Simulation summary

With HSE06 ΔSCF on r2SCAN+rVV10 geometries, we obtain for a surface Ga atom (bonded to 3 N, and to O of the adsorbate; level with the adsorbate-free surface's top heavy atom) beside intact adsorbed N2O on bare GaN (10-10) substrate (coverage 1.01 per nm²) (remark: its lab check passed, but had no case like this) a XPS chemical shift of Ga 2p3/2 from the substrate component of 0.49 eV.
Calculations on a surface Ga atom (bonded to 3 O, and to Cl of the adsorbate; 0.3 Å below the adsorbate-free surface's top heavy atom) beside reacted MoO2Cl2 (split into ClMoO2 (on Ga and O) and Cl (on Ga)) on bare β-Ga2O3(010) (coverage 0.73 per nm²) with r2SCAN ΔSCF on r2SCAN+rVV10 geometries (remark: its lab check passed, but had no case like this; the surface is metastable, as it has a lower form; other products may be lower) yield a XPS chemical shift of Ga 2p3/2 from the substrate component of 0.16 eV, a ΔBE_initial(Ga 2p3/2) vs. substrate peak of 0.25 eV and a Ga 2p3/2 core-level shift from the substrate line (final-state part only) of -0.09 eV.
Calculations on a surface Ga atom (bonded to 3 As, and to O of the adsorbate; 0.6 Å below the adsorbate-free surface's top heavy atom) beside intact adsorbed H2O2 on bare In0.5Ga0.5As(110) (coverage 0.69 per nm²) with HSE06 ΔSCF on r2SCAN+rVV10 geometries (remark: its lab check passed, but had no case like this; the alloy is an ordered stand-in; at best metastable, as a reacted form is lower) yield a XPS chemical shift of Ga 2p3/2 from the substrate component of 0.17 eV.
Calculations on a surface Ga atom (bonded to 3 As, and to N of the adsorbate; 0.1 Å above the adsorbate-free surface's top heavy atom) beside the adsorbed product of the step SiH3(NiPr2) → SiH3* + NiPr2* on bare GaAs(110) (coverage 0.74 per nm²) with HSE06 ΔSCF on r2SCAN+rVV10 geometries (remark: its lab check passed, but had no case like this; the product may have lower forms) yield a XPS chemical shift of Ga 2p3/2 from the substrate component of -0.19 eV.
With PBEsol ΔSCF on r2SCAN+rVV10 geometries, we obtain for a Ga atom (bonded to 3 C, and to O of the surface) of intact adsorbed GaMe3 on AlN(10-10), with one OH on each top Al and one H on each top N (coverage 1.08 per nm²) (remark: not checked against measurements; the surface is metastable, as it has a lower form) a Ga 2p3/2 binding energy minus that of Ga bonded to 3 C in gaseous trimethylgallium of -2.21 eV.
With PBEsol ΔSCF on r2SCAN+rVV10 geometries, we obtain for a Ga atom (in C2H6Ga; bonded to 2 C, and to Si of the surface) of reacted GaMe3 (split into C2H6Ga (on Si) and CH3 (on Si)) on bare silicon (111) in the adatom and rest-atom (2×2) reconstruction (coverage 0.65 per nm²) (remark: not checked against measurements; the real surface's full reconstruction is left out; other products may be lower) a Ga 2p3/2 binding energy minus that of Ga bonded to 3 C in gaseous trimethylgallium of -1.19 eV.
With HSE06 ΔSCF on r2SCAN+rVV10 geometries, we obtain for a surface Ga atom (bonded to 3 O, and to N of the adsorbate; 1.1 Å below the adsorbate-free surface's top heavy atom) beside the adsorbed product of the step O-Hf(NEtMe)3* + H2O → O-Hf(NEtMe)2(OH)* + HNEtMe (earlier: Hf(NEtMe)4 binds at O-H and loses NEtMe as HNEtMe) on amorphous InGaZnO4 with 6.9 OH per nm² (coverage 0.86 per nm²) (remark: its lab check passed, but had no case like this; one small patch, and a learned potential made the glass; the surface is metastable, as it has a lower form; the product may have lower forms) a XPS chemical shift of Ga 2p3/2 from the substrate component of 0.19 eV.